First-principles data

gaseous GaCl(OH), name: chloro(hydroxo)gallium by ωB97M-V without VV10//ωB97X-D3(BJ) -> dipole moment 3.06 D
pair of neutral Pd and Sb atoms in vacuum, lowest electronic state found, positive if the Sb end is positive by scalar-relativistic r2SCAN -> dipole moment (0.35 Å apart) -1.99 D, dipole moment (0.4 Å apart) -2.38 D, dipole moment (0.45 Å apart) -2.39 D, dipole moment (0.5 Å apart) -3.13 D, dipole moment (0.6 Å apart) 1.91 D, dipole moment (0.7 Å apart) 1.31 D
gaseous BMe(OMe), name: methoxo(methyl)boron by ωB97M-V without VV10//ωB97X-D3(BJ) -> dipole moment 1.03 D
gaseous LuH2, name: lutetium dihydride by ωB97M-V without VV10//ωB97X-D3(BJ) -> dipole moment 2.27 D